First-principles data

Zr_Ce in cubic CeO2 was studied in r2SCAN with HSE06 band edges, where its E(3+/2+) - E_VBM equals 0.67 eV, its E_CBM - E(3+/2+) equals 2.84 eV, its E(2+/0) - E_VBM equals 1.06 eV and its E_CBM - E(2+/0) equals 2.45 eV.